DFT results

RPBE run on diffusion of the pair of substitutional S and a vacancy on Al sites along the Σ5 (210)[001] symmetric tilt grain boundary in L12 Al3Sc (remark: not checked against measurements) finished: segregation energy from the same defect in bulk Al3Sc (negative if bound) = -2.06 eV